Calculated properties

Formula, System, Method, Result
the transition state of the gas-phase protolysis Ti(NH2)2Cl2 + NH3 → Ti(NH2)3Cl + HCl, singlet path, ωB97X-D3(BJ), length of the developing hydrogen–chlorine bond 1.36 Å; BO_Mayer(H–Cl) of the forming bond 0.81
transition state for the protolysis reaction AlCl₃ + CH₃C(O)OH → Al(CH₃C(O)O)Cl₂ + HCl in the gas phase, singlet path, ωB97X-D3(BJ), length of the developing hydrogen–chlorine bond 1.29 Å; BO_Mayer(H–Cl) of the forming bond 0.92
TS of the gas-phase protonolysis MoOCl₃ + (CH₃)₃CNH₂ → MoO((CH₃)₃CNH)Cl₂ + HCl, doublet path, ωB97X-D3(BJ), length of the developing hydrogen–chlorine bond 1.36 Å; BO_Mayer(H–Cl) of the forming bond 0.79
the reactant complex of the gas-phase protolysis RhCl3 + CH3C(O)OH → Rh(CH3C(O)O)Cl2 + HCl, singlet, ωB97X-D3(BJ), r_H–Cl (bond formed during the reaction) 2.11 Å; Mayer bond order (MBO) of the H–Cl bond created during the reaction 0.14
"reactant complex (RC) of SnCl₂ + (CH₃)₃CNH₂ → Sn((CH₃)₃CNH)Cl + HCl, a gas-phase protolysis", singlet, ωB97X-D3(BJ), r_H–Cl (bond formed during the reaction) 2.68 Å; Mayer bond order (MBO) of the H–Cl bond created during the reaction 0.03
the product complex of the gas-phase protolysis MoH(O)2Cl + H2 → MoH2(O)2 + HCl, singlet, ωB97X-D3(BJ), r_H–Cl (bond formed during the reaction) 1.29 Å; Mayer bond order (MBO) of the H–Cl bond created during the reaction 0.95